DFT results

Calculations on the reaction O-H* + SiHCl3 → O-SiCl3* + H2 on amorphous SiO2 with 4.1 OH per nm² (1.45 nm² cell, gas at 10 Pa) with transition-state theory on ωB97M-V//r²SCAN+rVV10 (remark: r2SCAN+rVV10 missed its lab check on sticking probabilities; one patch of a glass that a learned potential made; the slab has a lower form; with estimated vibrations) yield a log10 of the rate constant from the adsorbed state in s⁻¹ at 250 °C of -2.5.

Calculations on F-43m SiGe with [Al_Si] = 1.5×10²¹ cm⁻³ (6.25% of Si sites) (ordered alloy, periodic array of neutral dopants, at the undoped r2SCAN lattice, no spin-orbit coupling) with TASK on r²SCAN geometries (remark: not checked against measurements) yield a hole–dopant coupling strength (RMS matrix element × cell volume, Δk = 0.80 Å⁻¹, 0.36 eV from the VBM) of 90 eV Å³.

With DFT-r2SCAN, we obtain for an oxygen-on-nitrogen antisite in sinoite (disilicon dinitride oxide) (in its lowest form at each charge) (remark: not checked against measurements) an Ω_rel for q = +1 with EF at the valence-band maximum of -5.3 Å^3, a charge-state +1 relaxation volume, Fermi level pinned to the conduction band edge of 5.3 Å^3, a biaxial strain coefficient of the formation energy ((001) plane, tensile strain positive) in charge state +1, Fermi energy at the valence-band maximum of 73 meV/% and a dE^f/dε under [100] uniaxial tension, charge state +1, EF = EV of 29 meV/%.

With DFT-PBEsol, we obtain for Co substituting for Al at the Σ3 (112)[1-10] symmetric tilt grain boundary in RuAl with the CsCl structure (one solute atom per 0.87 nm²) (remark: not checked against measurements) a Rice-Wang ΔW_sep per solute, no solute migration to a better surface site after cleavage (< 0 embrittling) of 0.44 eV.

With RPBE on r²SCAN geometries, we obtain for Ni on W's site at the top of the slip by 1/2[11-1] on (112) in W (space group Im-3m) (remark: not checked against measurements) an E_seg at the site nearest the fault plane, negative for binding of -1.060 eV.

Calculations on a C atom (bonded to 2 H and 2 C; one of 2 alike) of intact adsorbed BuSH on Ru(0001)-p(2×2)-O (θ = 1/4, hcp sites) (coverage 0.99 per nm²) with PBEsol ΔSCF on r²SCAN+rVV10 geometries (remark: not checked against measurements; the hole is probably overscreened in this small cell) yield a core-level C 1s binding-energy shift (relative to C bonded to 2 H and 2 C in gaseous BuSH, 1.52 and 1.53 Å from its heavy neighbours, after adding the adsorbate-free surface's work function) of -0.73 eV.

With r²SCAN+rVV10, we obtain for w-Al0.83Sc0.17N:La with La at 16.7% of cation sites (stress-free, one quasi-random Al32Sc8La8N48 cell, uniform polarization reversal through the layered hexagonal structure) a mean displacement of the anion sublattice relative to the cation sublattice of 1.145 Å and a path-averaged effective charge of an anion of -2.95 e.

With r²SCAN+rVV10, we obtain for bis(N,N'-diisopropylacetamidinato)cobalt adsorbed on bare Cu(111) (coverage 0.67 per nm², intact) (remark: partly dissociated, with a bond stretched by over 18%) a shortest adsorbate–surface Co–Cu distance of 2.49 Å, a shortest adsorbate–surface N–Cu distance of 2.19 Å, a largest change in cobalt-nitrogen bond length on adsorption of 0.749 Å, a largest change in carbon-nitrogen bond length on adsorption of 0.081 Å and a largest change in C–C bond distance upon adsorption of -0.021 Å.

Calculations on the reaction AlCpI2* → AlI2* + (Cp)* on Al/Ni-terminated NiAl(110) with optB88-vdW//rev-vdW-DF2 (remark: this method puts whole depositions too far uphill) yield a reaction energy with each species adsorbed separately of 0.18 eV.

With RPBE//rev-vdW-DF2, we obtain for bond cleavage in MoO2(NH2)* yielding MoO2(NH)* and H* on the Mo/N-terminated (001) facet of β-phase Mo2N a barrier height from the adsorbed reactant to the transition state of 1.35 eV.

With r²SCAN+rVV10, we obtain for a shorted capacitor of tetragonal (P4mm) PbTiO3 (001) between RuO2-ended SrRuO3(001) electrodes (17 cation planes thick, ending in PbO, cubic perovskite SrRuO3 strained to fit the film, abrupt single-domain model, with Ba in place of all the outermost cations at its top interface, polarized away from the top interface) (remark: not checked against measurements; sensitive to spin; a band edge is near the Fermi level in r2SCAN+rVV10, so carriers may spill into the film) an electric displacement field at the center of the film of 56.9 μC/cm2.

Calculations on a Si dangling bond (backed by three O) near the interface of SiO2 on Si0.75Ge0.25(001) strained to Si (3.6 Å into the amorphous SiO2 from interface 2, total charge 0, reaction: Si• + HF → Si-F + H) with HSE06 + transition-state theory with a kT/h prefactor (remark: one path at one site in one model; the released atom ends up bonded, not free; not checked against measurements) yield a base-10 logarithm of the zero-point-corrected forward rate in s⁻¹ at 125 °C of 1.4 and a base-10 logarithm of the zero-point-corrected forward rate in s⁻¹ at 400 °C of 6.3.

Calculations on an In atom (bonded to 4 O and 1 H; to 5 O without the defect; 1.93 Å from the defect) at an O vacancy holding one H (charge +1; as H on metal; the missing O was bonded to 1 In, 1 Ga and 1 Zn; nearest metals Ga at 1.8 Å, In at 2.1 Å, Zn at 2.5 Å, Ga at 2.8 Å and Zn at 3.4 Å) in amorphous oxide with a metal composition of In:Ga:Zn = 1:2:1 with DFT-r2SCAN (remark: such values missed their lab check, which had only other elements; a learned potential made the glass) yield a ¹¹⁵In NMR quadrupolar coupling parameter C_Q of 43 MHz and an asymmetry ηQ of the quadrupole coupling tensor of 0.50.

With B2GP-PLYP-D3(BJ)//ωB97X-D3(BJ), we obtain for gaseous FeOCl⁺ (quintet, cation of: chlorooxoiron) (remark: the triplet is spin-contaminated, so the true gap may differ much; spin-contaminated) an Eel(S = 1) − Eel(S = 2) of 0.45 eV.

Calculations on antipolar orthorhombic (Pbca) Hf0.5Zr0.5O2 with Te on 6.25% of the cation sites (stress-free, one quasi-random Hf15Zr15Te2O64 cell) with DFT-PBEsol (remark: not checked against measurements) yield a ΔE vs. Pca2_1 of -5.6 meV per formula unit.

With optB88-vdW//rev-vdW-DF2, we obtain for SiCl2N(CH3)2* -> SiClN(CH3)2* + Cl* on PtSi(011) with Si termination, in the b < a < c setting (remark: not checked against measurements) a reaction energy with each species adsorbed separately of -0.32 eV.

Calculations on C replacing Si at the (101) twin boundary in NiSi with the MnP structure (one solute atom per 1.01 nm²) with DFT-PBEsol (remark: not checked against measurements; the solute relaxes over 1 Å off that site) yield an E_seg at the most stable segregation site, relative to a substitutional site in bulk NiSi (negative if bound) of -0.29 eV.

With HSE06 + one-dimensional multiphonon theory, we obtain for a gold dopant on a hafnium site in baddeleyite-type hafnia (net spin 1 μB at charge -4 and 0 μB at charge -5) (remark: it has rearranged away from the named sites; one charge is never the lowest (negative U); an unsure charge correction; other routes probably dominate; the repulsion is overstated; such values missed their lab check badly, and real capture can be far faster) a direct nonradiative multiphonon electron capture cross section at T = 300 K, initial charge state -4 of 1.3e-22 cm², a direct nonradiative multiphonon electron capture cross section at T = 150 K, initial charge state -4 of 1.5e-24 cm², a direct nonradiative multiphonon electron capture cross section at T = 450 K, initial charge state -4 of 1e-21 cm², a direct multiphonon rate coefficient for electron capture at T = 300 K into the defect with initial charge q = -4 of 1.2e-15 cm³/s and a thermal activation energy of σn near 300 K, electron capture at q = -4 of 0.14 eV.

With r²SCAN + Landauer transport, we obtain for a pair of C11b MoSi2(110) leads with 11.3 × 10¹⁴ atoms cm⁻² of C between them (listed from the bottom up, close-packed rows parallel) (remark: this method missed its lab check on sharp joins of pure metals; an idealized interface; sensitive to the cell, as the crystal has few channels; a lower structure may exist) an areal resistance of 7.68 fΩ m², a ⟨R⟩, average electron reflection probability of 46.3 % and a Landauer conductance per unit area of 0.06029 ×10¹⁵ S/m².

Calculations on the aqueous cleavage of the Si-Si bond of SiH3-SiH3 (a cluster model of silicon) by HCl (3 further explicit waters, etchant at 1 mol/L, its parts already together, direct path with no adduct) with LC-ωPBE-D3(BJ)/SMD//B3LYP-D4 (remark: this method missed its lab check) yield an overall free-energy barrier ΔG‡ (25 °C, largest climb from the reactants or any earlier minimum) of 140.3 kJ mol⁻¹ and a common logarithm of the transition-state theory (TST) rate per bond per second with 1 molar pre-associated etchant at 25 °C of -11.8.

Calculations on atomic O adsorbed on fluorinated α-Al2O3(0001), with 15.3 bridging F per nm² (coverage 0.73 per nm²) with r²SCAN+rVV10 (remark: at best metastable, as a reacted form is lower in r2SCAN+rVV10) yield a net Bader charge of the adsorbate of 0.00 e, a shift in the local vacuum level above the surface upon adsorption of 0.01 eV and a modulus of the adsorbate's Hirshfeld-projected spin magnetic moment of 1.97 μ_B.

With DFT-HSE06, we obtain for a selenium dopant on a nitrogen site in beta-silicon nitride (space group P6_3/m, hexagonal) (on the N site with 3 Si neighbours at a mean 1.74 Å, net spin 0 μB at charge +1 and 1 μB at charge 0, in a metastable form at charge 0) (remark: one charge is never the lowest (negative U)) a configuration coordinate displacement ΔQ for the +1/0 transition of 2.06 amu^½ Å and a maximum ionic displacement between the +1 and 0 charge states of 0.21 Å.

With r²SCAN-D4//ωB97X-D3(BJ), we obtain for the gas-phase ion-pair formation e⁻ + Fe(C2Me2)(CO)3 → Fe(CO)3⁻ + MeC≡CMe⁺ + e⁻ (C2Me2: 2-butyne) (remark: not checked against measurements; the double hybrid and the other functionals disagree; a ground state's spin is unsure) a 0 K thermochemical limit for the reaction of 9.18 eV.

With CCSD(T)//ωB97X-D3(BJ), we obtain for the gas-phase dissociative ionization e⁻ + Si(tBu)F2 → SiF2 + tBu⁺ + 2 e⁻ (remark: not checked against measurements) a 0 K thermochemical limit for the reaction of 8.22 eV.